DFT results

Compound	Symmetry	Case	Method	Remark	Defect formation energy [eV]
Pb$_{2}$MgS$_{2}$Se	C2/m	neutral magnesium vacancy, 30 atoms per supercell, pure elements as reference	DFT-LDA	-	3.43
Sn2GeSiO8	I-4	neutral Si-on-Sn antisite (8-fold site), 24-atom cell, from the pure elements	BLYP	doubtful: it includes the strain energy of another functional's geometry	-1.01
W$_{2}$Nb	I4/mmm	neutral niobium vacancy, tungsten-rich, 27 atoms/cell	PET-OMAD-S (machine-learned potential)	-	4.12
SSb2SeTe	-	neutral vacant Te site (3-fold site) in a sheet, pure-element reservoirs, 20-atom supercell	revPBE	doubtful: it includes the strain energy of another functional's geometry	0.98